Computed values

compound  system  theory  remark  result
gas-phase reaction AlCl3(NH3) → AlCl3 + NH3  -  a collision-limit estimate on CCSD(T)//PBE0-D3(BJ)  not checked against measurements  log10 of an upper bound on the high-pressure rate constant in s⁻¹ at 200 °C 0.3; log10 of an upper bound on the high-pressure rate constant in s⁻¹ at 300 °C 3.2; log10 of an upper bound on the high-pressure rate constant in s⁻¹ at 400 °C 5.3
the gas-phase reaction Os(PF3)3 → Os(PF3)2 + PF3  -  a collision-limit estimate on ωB97M-V//PBE0-D3(BJ)  not checked against measurements; a ground state's spin is unsure  log10 of an upper bound on the high-pressure rate constant in s⁻¹ at 200 °C -3.5; log10 of an upper bound on the high-pressure rate constant in s⁻¹ at 300 °C 0.4; log10 of an upper bound on the high-pressure rate constant in s⁻¹ at 400 °C 3.1
gas-phase reaction FeI → Fe + I  -  a collision-limit estimate on ωB97M(2)//PBE0-D3(BJ)  not checked against measurements; a ground state's spin is unsure  log10 of an upper bound on the high-pressure rate constant in s⁻¹ at 200 °C -10.5; log10 of an upper bound on the high-pressure rate constant in s⁻¹ at 300 °C -6.1; log10 of an upper bound on the high-pressure rate constant in s⁻¹ at 400 °C -3.0
gas-phase reaction NiCl2(PMe3)2 → NiCl(PMe3)2 + Cl  -  a collision-limit estimate on CCSD(T)//PBE0-D3(BJ)  not checked against measurements; a ground state's spin is unsure  log10 of an upper bound on the high-pressure rate constant in s⁻¹ at 200 °C -19.0; log10 of an upper bound on the high-pressure rate constant in s⁻¹ at 300 °C -12.6; log10 of an upper bound on the high-pressure rate constant in s⁻¹ at 400 °C -8.1
gas-phase reaction La(C5Me5)3 → La(C5Me5)2 + C5Me5  -  a collision-limit estimate on ωB97M-V//PBE0-D3(BJ)  not checked against measurements; the functionals disagree widely  log10 of an upper bound on the high-pressure rate constant in s⁻¹ at 200 °C -10.8; log10 of an upper bound on the high-pressure rate constant in s⁻¹ at 300 °C -4.8; log10 of an upper bound on the high-pressure rate constant in s⁻¹ at 400 °C -0.6
gas-phase reaction B(CF3)3 → B(CF3)2 + CF3  -  a collision-limit estimate on PBE0-D3(BJ)  not checked against measurements  log10 of an upper bound on the high-pressure rate constant in s⁻¹ at 200 °C -23.9; log10 of an upper bound on the high-pressure rate constant in s⁻¹ at 300 °C -16.3; log10 of an upper bound on the high-pressure rate constant in s⁻¹ at 400 °C -10.9
gas-phase reaction Fe(CO)4(OH2) → Fe(CO)4 + H2O  -  a collision-limit estimate on r2SCAN-D4//PBE0-D3(BJ)  not checked against measurements; a ground state's spin is unsure; at the collision or kT/h limit  log10 of an upper bound on the high-pressure rate constant in s⁻¹ at 300 °C 13.1; log10 of an upper bound on the high-pressure rate constant in s⁻¹ at 400 °C 13.1
gas-phase reaction SiF2(OH)2 → SiF2(OH) + OH  -  a collision-limit estimate on CCSD(T)//PBE0-D3(BJ)  not checked against measurements  log10 of an upper bound on the high-pressure rate constant in s⁻¹ at 200 °C -45.7; log10 of an upper bound on the high-pressure rate constant in s⁻¹ at 300 °C -34.6; log10 of an upper bound on the high-pressure rate constant in s⁻¹ at 400 °C -26.8
gas-phase reaction TaF5(thf) → TaF5 + THF  thf: tetrahydrofuran  a collision-limit estimate on ωB97M-V//PBE0-D3(BJ)  not checked against measurements  log10 of an upper bound on the high-pressure rate constant in s⁻¹ at 200 °C 4.6; log10 of an upper bound on the high-pressure rate constant in s⁻¹ at 300 °C 7.0; log10 of an upper bound on the high-pressure rate constant in s⁻¹ at 400 °C 8.7
the gas-phase reaction NiCl2 → NiCl + Cl  -  a collision-limit estimate on ωB97M(2)//PBE0-D3(BJ)  not checked against measurements  log10 of an upper bound on the high-pressure rate constant in s⁻¹ at 200 °C -22.1; log10 of an upper bound on the high-pressure rate constant in s⁻¹ at 300 °C -15.4; log10 of an upper bound on the high-pressure rate constant in s⁻¹ at 400 °C -10.6
gas-phase reaction Ir(thd)(C2H4)2 → Ir(C2H4)2 + thd  thd: 2,2,6,6-tetramethyl-3,5-heptanedionato  a collision-limit estimate on PBE0-D3(BJ)  not checked against measurements  log10 of an upper bound on the high-pressure rate constant in s⁻¹ at 200 °C -18.8; log10 of an upper bound on the high-pressure rate constant in s⁻¹ at 300 °C -11.6; log10 of an upper bound on the high-pressure rate constant in s⁻¹ at 400 °C -6.6
gas-phase reaction [CuEt]2 → 2 CuEt  -  a collision-limit estimate on r2SCAN-D4//PBE0-D3(BJ)  not checked against measurements; the dimer is a loose pair  log10 of an upper bound on the high-pressure rate constant in s⁻¹ at 200 °C 4.3; log10 of an upper bound on the high-pressure rate constant in s⁻¹ at 300 °C 6.8; log10 of an upper bound on the high-pressure rate constant in s⁻¹ at 400 °C 8.6
gas-phase reaction SeH(SiH3) → SeH + SiH3  -  a collision-limit estimate on ωB97M-V//PBE0-D3(BJ)  not checked against measurements  log10 of an upper bound on the high-pressure rate constant in s⁻¹ at 200 °C -17.9; log10 of an upper bound on the high-pressure rate constant in s⁻¹ at 300 °C -11.9; log10 of an upper bound on the high-pressure rate constant in s⁻¹ at 400 °C -7.6
gas-phase reaction Ru(iPr-amd)2(CO)2 → Ru(iPr-amd)(CO)2 + iPr-amd  iPr-amd: N,N'-diisopropylacetamidinato  a collision-limit estimate on ωB97M-V//PBE0-D3(BJ)  not checked against measurements  log10 of an upper bound on the high-pressure rate constant in s⁻¹ at 200 °C -12.0; log10 of an upper bound on the high-pressure rate constant in s⁻¹ at 300 °C -5.8; log10 of an upper bound on the high-pressure rate constant in s⁻¹ at 400 °C -1.5
gas-phase reaction Mo(iBu)Cl5 → MoCl5 + iBu  -  a collision-limit estimate on CCSD(T)//PBE0-D3(BJ)  not checked against measurements  log10 of an upper bound on the high-pressure rate constant in s⁻¹ at 200 °C 11.3; log10 of an upper bound on the high-pressure rate constant in s⁻¹ at 300 °C 12.9
gas-phase reaction LaCl2I → LaCl2 + I  -  a collision-limit estimate on PBE0-D3(BJ)  not checked against measurements  log10 of an upper bound on the high-pressure rate constant in s⁻¹ at 200 °C -25.3; log10 of an upper bound on the high-pressure rate constant in s⁻¹ at 300 °C -18.0; log10 of an upper bound on the high-pressure rate constant in s⁻¹ at 400 °C -13.0
the gas-phase reaction GeMe(NMe2)3 → Ge(NMe2)3 + Me  -  a collision-limit estimate on PBE0-D3(BJ)  not checked against measurements  log10 of an upper bound on the high-pressure rate constant in s⁻¹ at 200 °C -15.2; log10 of an upper bound on the high-pressure rate constant in s⁻¹ at 300 °C -9.3; log10 of an upper bound on the high-pressure rate constant in s⁻¹ at 400 °C -5.2
gas-phase reaction Hf(SMe)4 → Hf(SMe)3 + SMe  -  a collision-limit estimate on r2SCAN-D4//PBE0-D3(BJ)  not checked against measurements  log10 of an upper bound on the high-pressure rate constant in s⁻¹ at 200 °C -22.2; log10 of an upper bound on the high-pressure rate constant in s⁻¹ at 300 °C -15.0; log10 of an upper bound on the high-pressure rate constant in s⁻¹ at 400 °C -9.9
gas-phase reaction Ir(Me-amd)(C2H4)2 → Ir(C2H4)2 + Me-amd  Me-amd: N,N'-dimethylacetamidinato  a collision-limit estimate on ωB97M(2)//PBE0-D3(BJ)  not checked against measurements; far from the other functionals  log10 of an upper bound on the high-pressure rate constant in s⁻¹ at 200 °C -20.3; log10 of an upper bound on the high-pressure rate constant in s⁻¹ at 300 °C -13.3; log10 of an upper bound on the high-pressure rate constant in s⁻¹ at 400 °C -8.3
the gas-phase reaction HfEt3 → HfEt2 + Et  -  a collision-limit estimate on ωB97M(2)//PBE0-D3(BJ)  not checked against measurements  log10 of an upper bound on the high-pressure rate constant in s⁻¹ at 200 °C -11.7; log10 of an upper bound on the high-pressure rate constant in s⁻¹ at 300 °C -6.3; log10 of an upper bound on the high-pressure rate constant in s⁻¹ at 400 °C -2.5
gas-phase reaction SnCl2(NH2)2 → SnCl(NH2)2 + Cl  -  a collision-limit estimate on r2SCAN-D4//PBE0-D3(BJ)  not checked against measurements  log10 of an upper bound on the high-pressure rate constant in s⁻¹ at 200 °C -21.9; log10 of an upper bound on the high-pressure rate constant in s⁻¹ at 300 °C -15.1; log10 of an upper bound on the high-pressure rate constant in s⁻¹ at 400 °C -10.3
the gas-phase reaction [Zr(OH)4]2 → 2 Zr(OH)4  -  a collision-limit estimate on CCSD(T)//PBE0-D3(BJ)  not checked against measurements  log10 of an upper bound on the high-pressure rate constant in s⁻¹ at 200 °C 5.7; log10 of an upper bound on the high-pressure rate constant in s⁻¹ at 300 °C 8.5; log10 of an upper bound on the high-pressure rate constant in s⁻¹ at 400 °C 10.5
gas-phase reaction TiCl4(PMe3) → TiCl4 + PMe3  -  a collision-limit estimate on CCSD(T)//PBE0-D3(BJ)  not checked against measurements  log10 of an upper bound on the high-pressure rate constant in s⁻¹ at 200 °C 9.5; log10 of an upper bound on the high-pressure rate constant in s⁻¹ at 300 °C 11.0; log10 of an upper bound on the high-pressure rate constant in s⁻¹ at 400 °C 12.1
the gas-phase reaction GaMe3(PMe3) → GaMe3 + PMe3  -  a collision-limit estimate on ωB97M-V//PBE0-D3(BJ)  not checked against measurements  log10 of an upper bound on the high-pressure rate constant in s⁻¹ at 200 °C 10.4; log10 of an upper bound on the high-pressure rate constant in s⁻¹ at 300 °C 11.7; log10 of an upper bound on the high-pressure rate constant in s⁻¹ at 400 °C 12.6